Relaxed structures from a DFT study of interstitial Na at the threading edge (a-type) dislocation in AlN (P63mc)

They can include metastable forms and reference structures, such as a clean host or a free molecule. Learned potentials proposed many of the starting structures, and made any amorphous part.

The defect in the perfect supercell (Al336N336Na, charge -3), relaxed in r2SCAN:
673
Lattice="17.088 -18.8346 0 20.1949 18.8346 0 0 0 9.9566" pbc="T T T"
Al 17.108 -16.996 0.006
Al 18.677 -14.312 0.004
Al 35.787 -0.94 0.034
Al 34.184 1.872 0.037
N 17.103 -17.035 1.902
N 15.536 -14.322 1.893
N 18.671 -14.323 1.903
N 21.755 -14.346 1.889
N 23.302 -11.657 1.887
N 10.872 -11.648 1.886
N 13.972 -11.637 1.874
N 17.102 -11.637 1.875
N 20.202 -11.645 1.889
N 9.32 -8.963 1.885
N 12.424 -8.955 1.885
N 15.535 -8.954 1.884
N 18.647 -8.954 1.886
N 21.751 -8.961 1.886
N 24.854 -8.97 1.884
N 7.767 -6.276 1.885
N 10.872 -6.271 1.885
N 13.98 -6.269 1.885
N 17.089 -6.268 1.885
N 20.197 -6.27 1.885
N 23.302 -6.276 1.884
N 26.407 -6.282 1.882
N 29.512 -6.289 1.88
N 6.215 -3.589 1.884
N 9.319 -3.585 1.885
N 12.426 -3.583 1.885
N 15.534 -3.582 1.885
N 18.642 -3.583 1.884
N 21.749 -3.585 1.883
N 24.855 -3.588 1.882
N 27.96 -3.593 1.88
N 31.064 -3.6 1.876
N 1.558 -0.908 1.868
N 4.663 -0.898 1.883
N 7.767 -0.897 1.885
N 10.872 -0.896 1.885
N 13.979 -0.895 1.884
N 17.087 -0.895 1.884
N 20.195 -0.896 1.883
N 23.302 -0.897 1.882
N 26.407 -0.899 1.88
N 29.512 -0.902 1.877
N 32.618 -0.91 1.881
N 35.733 -0.924 1.908
N 3.12 1.803 1.874
N 6.218 1.795 1.885
N 9.32 1.793 1.885
N 12.426 1.792 1.884
N 15.533 1.792 1.883
N 18.641 1.792 1.882
N 21.748 1.793 1.882
N 24.853 1.793 1.881
N 27.956 1.795 1.878
N 31.062 1.798 1.877
N 34.165 1.799 1.911
N 7.767 4.484 1.886
N 10.872 4.481 1.884
N 13.979 4.479 1.883
N 17.087 4.479 1.882
N 20.196 4.48 1.882
N 23.303 4.482 1.882
N 26.409 4.485 1.882
N 29.511 4.489 1.882
N 32.605 4.507 1.895
N 9.318 7.172 1.885
N 12.424 7.167 1.883
N 15.533 7.166 1.881
N 18.642 7.167 1.881
N 21.751 7.169 1.882
N 24.858 7.173 1.883
N 27.963 7.178 1.884
N 10.871 9.859 1.882
N 13.977 9.852 1.88
N 17.088 9.852 1.879
N 20.197 9.854 1.88
N 23.305 9.859 1.882
N 26.41 9.865 1.884
N 15.531 12.536 1.875
N 18.643 12.538 1.876
N 21.752 12.545 1.881
N 24.858 12.552 1.883
N 17.086 15.225 1.882
N 20.2 15.231 1.875
N 23.305 15.24 1.882
Al 13.979 -15.222 2.471
Al 17.099 -15.223 2.456
Al 20.197 -15.242 2.488
Al 21.745 -12.554 2.478
Al 12.43 -12.544 2.484
Al 15.537 -12.525 2.452
Al 18.645 -12.542 2.488
Al 10.876 -9.859 2.476
Al 13.98 -9.853 2.472
Al 17.091 -9.852 2.473
Al 20.196 -9.857 2.478
Al 23.299 -9.865 2.476
Al 26.404 -9.87 2.474
Al 9.321 -7.172 2.475
Al 12.427 -7.166 2.475
Al 15.535 -7.165 2.475
Al 18.643 -7.165 2.475
Al 21.748 -7.171 2.475
Al 24.853 -7.177 2.473
Al 27.957 -7.183 2.471
Al 4.662 -4.487 2.473
Al 7.767 -4.483 2.474
Al 10.872 -4.479 2.475
Al 13.98 -4.478 2.475
Al 17.088 -4.477 2.474
Al 20.195 -4.479 2.474
Al 23.301 -4.483 2.473
Al 26.406 -4.488 2.471
Al 29.51 -4.495 2.469
Al 3.108 -1.797 2.471
Al 6.212 -1.794 2.474
Al 9.318 -1.792 2.475
Al 12.426 -1.79 2.474
Al 15.533 -1.79 2.474
Al 18.641 -1.79 2.473
Al 21.748 -1.792 2.472
Al 24.854 -1.795 2.471
Al 27.959 -1.798 2.469
Al 31.062 -1.805 2.472
Al 34.175 -1.811 2.481
Al 1.571 0.891 2.453
Al 4.66 0.899 2.472
Al 7.766 0.897 2.475
Al 10.872 0.897 2.474
Al 13.979 0.898 2.474
Al 17.087 0.898 2.473
Al 20.195 0.897 2.472
Al 23.301 0.897 2.471
Al 26.406 0.896 2.469
Al 29.51 0.895 2.46
Al 32.613 0.893 2.47
Al 35.737 0.893 2.472
Al 6.211 3.589 2.478
Al 9.317 3.586 2.475
Al 12.424 3.585 2.474
Al 15.533 3.585 2.472
Al 18.642 3.585 2.472
Al 21.75 3.586 2.471
Al 24.858 3.587 2.471
Al 27.965 3.59 2.472
Al 31.072 3.6 2.475
Al 7.763 6.277 2.476
Al 10.869 6.273 2.474
Al 13.978 6.272 2.472
Al 17.088 6.272 2.471
Al 20.197 6.273 2.471
Al 23.305 6.275 2.472
Al 26.413 6.278 2.472
Al 29.52 6.283 2.473
Al 12.422 8.96 2.471
Al 15.533 8.959 2.47
Al 18.643 8.96 2.47
Al 21.752 8.962 2.471
Al 24.859 8.966 2.473
Al 27.965 8.97 2.474
Al 13.975 11.645 2.468
Al 17.088 11.646 2.467
Al 20.199 11.648 2.468
Al 23.306 11.653 2.472
Al 26.411 11.658 2.474
Al 15.526 14.33 2.459
Al 18.651 14.334 2.462
Al 21.752 14.341 2.471
Al 20.209 17.027 2.484
N 17.086 -15.233 4.342
N 15.536 -12.496 4.328
N 1.591 0.873 4.328
N 13.989 -15.242 4.358
N 20.189 -15.247 4.388
N 21.744 -12.555 4.377
N 12.435 -12.548 4.383
N 18.638 -12.544 4.385
N 10.876 -9.859 4.375
N 20.195 -9.857 4.377
N 23.298 -9.866 4.375
N 26.403 -9.871 4.373
N 13.979 -9.841 4.37
N 17.092 -9.839 4.37
N 9.322 -7.172 4.374
N 12.426 -7.161 4.373
N 15.534 -7.158 4.373
N 18.643 -7.161 4.373
N 21.747 -7.171 4.374
N 24.852 -7.178 4.372
N 27.955 -7.184 4.37
N 4.665 -4.491 4.371
N 7.769 -4.485 4.373
N 10.873 -4.478 4.374
N 13.98 -4.475 4.374
N 17.088 -4.475 4.373
N 20.195 -4.478 4.373
N 23.3 -4.484 4.372
N 26.404 -4.489 4.37
N 29.507 -4.498 4.368
N 3.115 -1.805 4.369
N 6.217 -1.797 4.373
N 9.32 -1.792 4.374
N 12.426 -1.79 4.374
N 15.533 -1.789 4.373
N 18.641 -1.789 4.372
N 21.747 -1.792 4.372
N 24.852 -1.796 4.37
N 27.956 -1.8 4.369
N 31.057 -1.811 4.368
N 34.161 -1.826 4.373
N 4.67 0.894 4.37
N 7.769 0.896 4.373
N 10.873 0.897 4.373
N 13.979 0.898 4.373
N 17.087 0.898 4.372
N 20.194 0.897 4.371
N 23.3 0.896 4.37
N 26.401 0.895 4.367
N 29.495 0.89 4.356
N 32.588 0.879 4.356
N 35.732 0.884 4.362
N 6.21 3.588 4.377
N 9.316 3.586 4.375
N 12.424 3.586 4.373
N 15.533 3.586 4.372
N 18.642 3.586 4.371
N 21.75 3.586 4.371
N 24.858 3.587 4.371
N 27.966 3.59 4.372
N 31.074 3.6 4.372
N 7.762 6.277 4.375
N 10.868 6.273 4.373
N 13.977 6.272 4.371
N 17.088 6.272 4.37
N 20.197 6.273 4.37
N 23.306 6.275 4.371
N 26.413 6.279 4.372
N 29.52 6.285 4.372
N 12.42 8.958 4.37
N 15.532 8.958 4.369
N 18.643 8.959 4.369
N 21.754 8.961 4.37
N 24.86 8.965 4.372
N 27.965 8.971 4.373
N 13.971 11.641 4.366
N 17.087 11.644 4.367
N 20.202 11.644 4.367
N 23.308 11.652 4.371
N 26.413 11.657 4.373
N 15.517 14.319 4.353
N 18.653 14.325 4.357
N 21.754 14.338 4.369
N 20.206 17.026 4.369
Al 17.123 -17.046 4.901
Al 15.54 -14.297 4.919
Al 31.042 1.806 4.923
Al 34.166 1.784 4.94
Al 17.085 15.197 4.915
Al 18.617 -14.351 4.991
Al 21.737 -14.351 4.972
Al 10.884 -11.657 4.968
Al 20.189 -11.656 4.971
Al 23.295 -11.661 4.966
Al 13.987 -11.639 4.963
Al 17.086 -11.638 4.965
Al 9.324 -8.967 4.964
Al 12.427 -8.957 4.963
Al 15.535 -8.954 4.962
Al 18.643 -8.956 4.964
Al 21.747 -8.966 4.965
Al 24.851 -8.972 4.963
Al 7.768 -6.278 4.963
Al 10.873 -6.271 4.964
Al 13.98 -6.269 4.964
Al 17.089 -6.269 4.963
Al 20.196 -6.271 4.964
Al 23.3 -6.278 4.963
Al 26.405 -6.283 4.96
Al 29.51 -6.291 4.957
Al 6.214 -3.589 4.962
Al 9.319 -3.585 4.963
Al 12.426 -3.582 4.964
Al 15.534 -3.582 4.963
Al 18.642 -3.582 4.963
Al 21.749 -3.585 4.962
Al 24.853 -3.589 4.96
Al 27.958 -3.594 4.957
Al 31.064 -3.604 4.954
Al 1.556 -0.901 4.962
Al 4.66 -0.898 4.961
Al 7.765 -0.896 4.963
Al 10.872 -0.895 4.963
Al 13.979 -0.895 4.963
Al 17.087 -0.895 4.962
Al 20.195 -0.895 4.962
Al 23.301 -0.897 4.96
Al 26.405 -0.898 4.958
Al 29.51 -0.901 4.954
Al 32.617 -0.911 4.955
Al 35.731 -0.905 4.998
Al 3.108 1.789 4.967
Al 6.213 1.794 4.964
Al 9.318 1.793 4.964
Al 12.425 1.793 4.963
Al 15.533 1.793 4.962
Al 18.641 1.793 4.961
Al 21.747 1.793 4.961
Al 24.852 1.794 4.959
Al 27.952 1.795 4.956
Al 7.76 4.483 4.966
Al 10.869 4.481 4.963
Al 13.978 4.48 4.962
Al 17.087 4.48 4.961
Al 20.196 4.481 4.961
Al 23.304 4.482 4.961
Al 26.412 4.485 4.961
Al 29.523 4.492 4.964
Al 32.653 4.481 4.995
Al 9.314 7.17 4.963
Al 12.422 7.166 4.961
Al 15.532 7.166 4.96
Al 18.642 7.167 4.96
Al 21.752 7.168 4.96
Al 24.86 7.172 4.961
Al 27.968 7.177 4.962
Al 13.975 9.85 4.958
Al 10.869 9.857 4.961
Al 17.088 9.851 4.958
Al 20.199 9.853 4.959
Al 23.306 9.859 4.961
Al 26.412 9.864 4.962
Al 15.527 12.531 4.954
Al 18.647 12.535 4.955
Al 21.753 12.547 4.96
Al 24.858 12.552 4.962
Al 20.199 15.24 4.966
Al 23.304 15.241 4.96
N 17.288 -17.044 6.732
N 15.541 -14.132 6.754
N 35.693 -1.067 6.835
N 34.045 1.747 6.795
N 30.955 1.837 6.82
N 17.067 15.078 6.81
N 18.609 -14.338 6.885
N 21.74 -14.347 6.868
N 10.878 -11.653 6.865
N 23.299 -11.659 6.865
N 13.964 -11.595 6.861
N 17.108 -11.593 6.863
N 20.197 -11.648 6.867
N 9.321 -8.964 6.863
N 21.75 -8.962 6.864
N 24.852 -8.971 6.863
N 12.418 -8.942 6.862
N 15.535 -8.94 6.862
N 18.653 -8.941 6.863
N 7.768 -6.278 6.863
N 10.87 -6.267 6.863
N 13.979 -6.264 6.863
N 17.09 -6.264 6.863
N 20.2 -6.267 6.863
N 23.302 -6.276 6.862
N 26.405 -6.283 6.86
N 29.508 -6.295 6.858
N 6.217 -3.591 6.862
N 9.319 -3.584 6.863
N 12.425 -3.581 6.863
N 15.534 -3.58 6.863
N 18.643 -3.581 6.862
N 21.75 -3.584 6.861
N 24.854 -3.589 6.86
N 27.957 -3.595 6.857
N 31.061 -3.615 6.856
N 1.567 -0.93 6.862
N 4.668 -0.904 6.861
N 7.769 -0.897 6.863
N 10.873 -0.895 6.863
N 13.98 -0.895 6.862
N 17.087 -0.895 6.862
N 20.195 -0.895 6.861
N 23.3 -0.897 6.86
N 26.403 -0.899 6.858
N 29.507 -0.901 6.857
N 32.612 -0.936 6.863
N 3.151 1.789 6.864
N 6.228 1.794 6.863
N 9.323 1.793 6.863
N 12.426 1.792 6.862
N 15.533 1.792 6.861
N 18.64 1.792 6.861
N 21.746 1.793 6.86
N 24.846 1.794 6.859
N 27.931 1.798 6.855
N 7.763 4.484 6.864
N 10.87 4.48 6.862
N 13.978 4.478 6.861
N 17.087 4.478 6.86
N 20.196 4.479 6.86
N 23.303 4.482 6.86
N 26.409 4.487 6.86
N 29.515 4.5 6.862
N 32.669 4.478 6.887
N 9.316 7.17 6.863
N 12.422 7.163 6.861
N 15.532 7.162 6.859
N 18.642 7.163 6.859
N 21.752 7.166 6.86
N 24.858 7.172 6.861
N 27.963 7.18 6.862
N 13.972 9.841 6.857
N 17.087 9.842 6.857
N 20.201 9.845 6.858
N 10.869 9.856 6.86
N 23.307 9.856 6.86
N 26.411 9.864 6.862
N 15.517 12.503 6.853
N 18.65 12.509 6.854
N 21.757 12.536 6.859
N 24.86 12.549 6.861
N 20.207 15.203 6.863
N 23.312 15.23 6.859
Al 34.176 -2.024 7.33
Al 32.452 0.957 7.34
Al 20.16 -15.244 7.45
Al 12.45 -12.562 7.448
Al 15.537 -12.46 7.439
Al 27.954 -7.186 7.449
Al 26.404 -4.49 7.449
Al 29.504 -4.501 7.446
Al 3.112 -1.809 7.448
Al 24.852 -1.796 7.449
Al 27.954 -1.801 7.446
Al 31.057 -1.817 7.446
Al 1.6 0.874 7.436
Al 23.297 0.897 7.45
Al 26.393 0.896 7.449
Al 29.465 0.897 7.448
Al 18.641 3.585 7.45
Al 21.75 3.586 7.45
Al 24.857 3.588 7.449
Al 27.966 3.593 7.447
Al 31.092 3.624 7.447
Al 17.087 6.271 7.449
Al 20.197 6.272 7.449
Al 23.306 6.274 7.45
Al 12.419 8.954 7.45
Al 15.531 8.954 7.448
Al 18.644 8.955 7.448
Al 21.755 8.957 7.449
Al 13.965 11.629 7.448
Al 17.087 11.633 7.444
Al 20.207 11.635 7.448
Al 23.309 11.649 7.45
Al 15.502 14.28 7.446
Al 18.665 14.294 7.441
Al 21.759 14.332 7.448
Al 20.173 17.031 7.438
Al 15.662 -17.266 7.546
Al 14.189 -15.279 7.499
Al 16.938 -15.232 7.494
Al 18.63 -12.551 7.452
Al 21.739 -12.556 7.455
Al 10.879 -9.862 7.452
Al 20.193 -9.859 7.453
Al 23.297 -9.867 7.453
Al 26.402 -9.872 7.452
Al 13.974 -9.829 7.454
Al 17.097 -9.827 7.455
Al 9.322 -7.172 7.452
Al 12.424 -7.159 7.454
Al 15.534 -7.156 7.453
Al 18.645 -7.158 7.454
Al 21.748 -7.171 7.453
Al 24.851 -7.178 7.451
Al 4.666 -4.492 7.451
Al 7.768 -4.484 7.452
Al 10.872 -4.477 7.453
Al 13.98 -4.475 7.453
Al 17.088 -4.474 7.453
Al 20.196 -4.477 7.452
Al 23.3 -4.484 7.451
Al 6.215 -1.796 7.451
Al 9.319 -1.792 7.453
Al 12.426 -1.79 7.453
Al 15.533 -1.789 7.452
Al 18.641 -1.789 7.452
Al 21.748 -1.792 7.451
Al 4.677 0.894 7.453
Al 7.77 0.897 7.453
Al 10.873 0.898 7.453
Al 13.98 0.898 7.452
Al 17.087 0.898 7.451
Al 20.194 0.897 7.451
Al 6.202 3.588 7.453
Al 9.314 3.586 7.453
Al 12.424 3.585 7.452
Al 15.533 3.585 7.451
Al 7.76 6.276 7.454
Al 10.867 6.272 7.452
Al 13.977 6.271 7.45
Al 26.414 6.279 7.45
Al 29.522 6.288 7.452
Al 24.861 8.964 7.451
Al 27.966 8.971 7.452
Al 26.413 11.657 7.452
Na 34.307 0.001 8.176
N 12.421 -12.528 9.35
N 15.538 -12.519 9.348
N 27.955 -7.184 9.349
N 26.404 -4.489 9.348
N 29.506 -4.499 9.345
N 3.119 -1.803 9.348
N 24.852 -1.795 9.349
N 27.954 -1.8 9.346
N 31.049 -1.814 9.347
N 34.173 -1.838 9.328
N 1.562 0.9 9.348
N 20.194 0.898 9.35
N 23.3 0.896 9.349
N 26.404 0.895 9.348
N 29.509 0.894 9.346
N 32.616 0.895 9.319
N 18.642 3.586 9.349
N 21.75 3.586 9.349
N 24.857 3.587 9.349
N 27.96 3.588 9.347
N 31.061 3.594 9.349
N 13.978 6.272 9.35
N 17.088 6.273 9.349
N 20.197 6.273 9.349
N 23.306 6.275 9.349
N 12.421 8.959 9.349
N 15.532 8.958 9.348
N 18.643 8.959 9.348
N 21.754 8.961 9.349
N 13.972 11.642 9.347
N 17.087 11.643 9.344
N 20.201 11.645 9.347
N 23.309 11.65 9.35
N 15.526 14.325 9.345
N 18.644 14.328 9.342
N 21.761 14.332 9.348
N 13.953 -15.186 9.431
N 17.142 -15.183 9.44
N 20.209 -15.238 9.353
N 18.655 -12.523 9.353
N 21.75 -12.55 9.357
N 10.873 -9.852 9.352
N 23.3 -9.864 9.353
N 26.404 -9.87 9.351
N 13.98 -9.838 9.353
N 17.091 -9.837 9.354
N 20.199 -9.849 9.353
N 9.321 -7.169 9.352
N 12.426 -7.16 9.353
N 15.534 -7.157 9.353
N 18.643 -7.159 9.353
N 21.749 -7.168 9.352
N 24.852 -7.177 9.351
N 4.666 -4.491 9.351
N 7.769 -4.484 9.352
N 10.873 -4.478 9.352
N 13.98 -4.474 9.352
N 17.088 -4.474 9.352
N 20.195 -4.477 9.352
N 23.3 -4.483 9.35
N 6.218 -1.797 9.351
N 9.321 -1.792 9.352
N 12.426 -1.789 9.352
N 15.533 -1.789 9.352
N 18.641 -1.789 9.351
N 21.748 -1.791 9.35
N 4.67 0.894 9.353
N 7.77 0.896 9.353
N 10.873 0.897 9.352
N 13.98 0.898 9.351
N 17.087 0.898 9.351
N 35.753 0.894 9.436
N 6.217 3.588 9.353
N 9.319 3.586 9.352
N 12.425 3.585 9.351
N 15.533 3.586 9.35
N 7.765 6.277 9.353
N 10.869 6.273 9.351
N 26.412 6.278 9.35
N 29.516 6.285 9.353
N 24.86 8.965 9.35
N 27.965 8.972 9.352
N 26.412 11.658 9.351
N 20.218 17.015 9.351
Al 15.547 -14.328 9.949
Al 21.751 -14.347 9.943
Al 23.3 -11.658 9.944
Al 10.876 -11.646 9.941
Al 13.979 -11.642 9.934
Al 17.097 -11.64 9.935
Al 20.199 -11.643 9.945
Al 9.322 -8.963 9.942
Al 12.426 -8.956 9.943
Al 15.535 -8.953 9.942
Al 18.645 -8.954 9.944
Al 21.749 -8.962 9.943
Al 24.852 -8.971 9.942
Al 7.768 -6.277 9.942
Al 10.873 -6.271 9.943
Al 13.98 -6.268 9.943
Al 17.089 -6.268 9.943
Al 20.197 -6.27 9.942
Al 23.301 -6.276 9.941
Al 26.405 -6.283 9.939
Al 29.51 -6.291 9.937
Al 6.215 -3.588 9.941
Al 9.319 -3.584 9.942
Al 12.426 -3.582 9.942
Al 15.534 -3.581 9.942
Al 18.642 -3.582 9.941
Al 21.749 -3.584 9.941
Al 24.854 -3.588 9.939
Al 27.958 -3.594 9.937
Al 31.06 -3.607 9.935
Al 1.562 -0.897 9.927
Al 4.663 -0.897 9.939
Al 7.766 -0.896 9.942
Al 10.872 -0.895 9.942
Al 13.98 -0.894 9.942
Al 17.087 -0.894 9.941
Al 20.195 -0.895 9.94
Al 23.301 -0.896 9.939
Al 26.405 -0.899 9.937
Al 29.506 -0.902 9.935
Al 3.112 1.804 9.932
Al 6.215 1.795 9.943
Al 9.319 1.793 9.943
Al 12.426 1.793 9.941
Al 15.533 1.793 9.94
Al 18.641 1.793 9.94
Al 21.748 1.793 9.939
Al 24.853 1.794 9.939
Al 27.958 1.796 9.937
Al 31.069 1.801 9.934
Al 7.765 4.483 9.943
Al 10.87 4.481 9.941
Al 13.978 4.48 9.94
Al 17.087 4.48 9.939
Al 20.196 4.481 9.939
Al 23.304 4.482 9.939
Al 26.41 4.485 9.938
Al 29.514 4.488 9.938
Al 32.605 4.519 9.95
Al 9.316 7.171 9.942
Al 12.423 7.167 9.94
Al 15.533 7.166 9.939
Al 18.642 7.167 9.938
Al 21.752 7.168 9.939
Al 24.859 7.172 9.94
Al 27.965 7.177 9.941
Al 10.869 9.858 9.94
Al 13.976 9.851 9.938
Al 17.088 9.852 9.936
Al 20.198 9.854 9.938
Al 23.306 9.859 9.94
Al 26.412 9.865 9.941
Al 15.53 12.533 9.936
Al 18.644 12.537 9.934
Al 21.754 12.544 9.938
Al 24.858 12.553 9.94
Al 17.087 15.22 9.94
Al 20.206 15.229 9.931
Al 23.306 15.242 9.939
Al 32.591 -0.929 9.955
